Task: estimate the GGA-PBEsol result for one adsorbed Ir atom on a (0001)-oriented Ti substrate compressed by 3% along both in-plane directions (remark: a lower site may have been missed; the program warned about an electronic state; the clean slab's structure differs between functionals).
Answer: distance to the nearest Ti atom (at its lowest site) 2.37 Å, height above the clean surface's outermost atom (at its lowest site) 1.25 Å and magnitude of its Hirshfeld spin moment (at its lowest site) 0.00 μB